Simulation summary

Task: estimate the HSE06 hybrid DFT result for Ba2HO3Sc (No. 129).
Answer: computed bandgap energy 4.89 eV

Task: estimate the HSE06 hybrid DFT result for BaHgO2 (Pnnm).
Answer: computed bandgap energy 3.96 eV

Task: estimate the HSE06 hybrid DFT result for Sr(IO3)2 (P-3).
Answer: computed bandgap energy 5.24 eV

Q: What does HSE06 hybrid DFT give for orthorhombic Ba2O4Si (No. 62)?
A: The computed bandgap energy is 6.42 eV.